DFT results

Crystal	Symmetry	Case	Method	Remark	top zone-centre optical mode [cm^-1]
Ta2CrFe	Fm-3m	under biaxial strain of +3% in the (001) plane, other dimensions fixed	PET-OMat-S (machine-learned potential)	without LO-TO splitting	260
Li6S2Se	I4/mmm	-	PET-OMAD-S+D3(BJ) (machine-learned potential)	without LO-TO splitting	501
TiWS2Te2	P-6m2	-	DFT (LDA)	without LO-TO splitting	368
SrLu2S2H4	I4/mmm	uniaxial ε_[100] = +1%, ε_⊥ = 0	CHGNet 0.3.0 (machine-learned potential)	without LO-TO splitting	1075
In3Al2P4Sb	Imm2	-	DFT-r2SCAN	without LO-TO splitting	410
Cs2NaAlCl6	Fm-3m	-	DFT-PBEsol	without LO-TO splitting	340
Zr2As	I4/mmm	+1% [001] uniaxial strain	DFT-PBEsol	without LO-TO splitting	280
Ga3B2P5	Imm2	-	PET-MAD-S 1.6+D3(BJ) (machine-learned potential)	without LO-TO splitting	694